* gaseous ScCl2(NiPr2), name: dichloro(diisopropylamido)scandium: PBE0-D3(BJ)//ωB97X-D3(BJ) (remark: not checked against measurements) vertical ionization potential 8.05 eV, adiabatic ionisation potential (AIP) 7.60 eV, VEA 0.23 eV, electron affinity (adiabatic) 0.96 eV, vertical detachment energy of the anion 1.35 eV
* gaseous GaMe2(OAc), name: (acetato)dimethylgallium: CCSD(T)//ωB97X-D3(BJ) (remark: not checked against measurements) vertical ionization potential 10.04 eV, adiabatic ionisation potential (AIP) 9.04 eV
* gaseous Cr(C2Me2)(CO)4, name: (2-butyne)tetracarbonylchromium: r2SCAN-D4//ωB97X-D3(BJ) (remark: not checked against measurements) vertical ionization potential 7.72 eV, adiabatic ionisation potential (AIP) 7.60 eV, VEA 0.79 eV, electron affinity (adiabatic) 1.26 eV, vertical detachment energy of the anion 1.68 eV
* gaseous La(vinyl)3, name: trivinyllanthanum: r2SCAN-D4//ωB97X-D3(BJ) (remark: not checked against measurements) vertical ionization potential 7.72 eV, adiabatic IP (cation undergoes rearrangement) 4.38 eV, VEA 0.40 eV, electron affinity (adiabatic) 0.51 eV, vertical detachment energy of the anion 0.62 eV
* gaseous W(CO)5(SMe2), name: pentacarbonyl(dimethyl sulfide)tungsten: ωB97M-V//ωB97X-D3(BJ) (remark: not checked against measurements) vertical ionization potential 7.36 eV, VEA 0.14 eV, EA_ad (anion is a loosely bound fragment complex) 0.71 eV, E(neutral) − E(anion) at the optimised anion geometry (weakly bound fragments) 2.46 eV
* gaseous PMe2(OiPr), name: isopropoxydimethylphosphine: CCSD(T)//ωB97X-D3(BJ) (remark: not checked against measurements) vertical ionization potential 8.55 eV, adiabatic ionisation potential (AIP) 7.62 eV
* gaseous Sn(dmae)2, name: bis(2-dimethylaminoethoxo)tin: r2SCAN-D4//ωB97X-D3(BJ) (remark: not checked against measurements) vertical ionization potential 6.89 eV, adiabatic ionisation potential (AIP) 6.65 eV
* gaseous NiI2, name: nickel diiodide: r2SCAN-D4//ωB97X-D3(BJ) (remark: not checked against measurements; this method's vertical and adiabatic electronic energies are in an impossible order, so at least one is poor) vertical ionization potential 9.12 eV
* gaseous TePh2, name: diphenyltellurium: r2SCAN-D4//ωB97X-D3(BJ) (remark: not checked against measurements) vertical ionization potential 7.19 eV, adiabatic ionisation potential (AIP) 7.10 eV
* gaseous NbCl5(C2H4), name: pentachloro(ethylene)niobium: PBE0-D3(BJ)//ωB97X-D3(BJ) (remark: not checked against measurements) vertical ionization potential 10.32 eV, adiabatic IP (cation undergoes rearrangement) 9.01 eV, VEA 2.74 eV, electron affinity (adiabatic) 3.16 eV, vertical detachment energy of the anion 3.41 eV
* gaseous Zn(dmp)2, name: bis(3-dimethylaminopropyl)zinc: r2SCAN-D4//ωB97X-D3(BJ) (remark: not checked against measurements) vertical ionization potential 7.05 eV, adiabatic ionisation potential (AIP) 6.30 eV
* gaseous Co(vtms)(CO)2(NO), name: dicarbonyl(nitrosyl)(vinyltrimethylsilane)cobalt: PBE0-D3(BJ)//ωB97X-D3(BJ) (remark: not checked against measurements) vertical ionization potential 7.68 eV, adiabatic ionisation potential (AIP) 7.12 eV, electron affinity (adiabatic) 1.17 eV, vertical detachment energy of the anion 1.94 eV
* gaseous HfF4(AsH3), name: (arsine)tetrafluorohafnium: CCSD(T)//ωB97X-D3(BJ) (remark: not checked against measurements) vertical ionization potential 11.56 eV, adiabatic ionisation energy (cation relaxes to weakly associated fragments) 9.61 eV, electron affinity (adiabatic) 0.28 eV, vertical detachment energy of the anion 1.44 eV
* gaseous SiF3(iPr-amd), name: (N,N'-diisopropylacetamidinato)trifluorosilane: PBE0-D3(BJ)//ωB97X-D3(BJ) (remark: not checked against measurements) vertical ionization potential 8.38 eV, adiabatic ionisation potential (AIP) 8.05 eV
* gaseous TaF4(NH2), name: amidotetrafluorotantalum: CCSD(T)//ωB97X-D3(BJ) (remark: not checked against measurements) vertical ionization potential 11.39 eV, adiabatic ionisation potential (AIP) 10.04 eV, VEA 0.21 eV, electron affinity (adiabatic) 0.77 eV, vertical detachment energy of the anion 1.38 eV
* gaseous GeEtCl3, name: trichloro(ethyl)germane: CCSD(T)//ωB97X-D3(BJ) (remark: not checked against measurements) vertical ionization potential 11.14 eV, adiabatic ionisation potential (AIP) 10.28 eV, electron affinity (adiabatic) 1.12 eV, vertical detachment energy of the anion 3.02 eV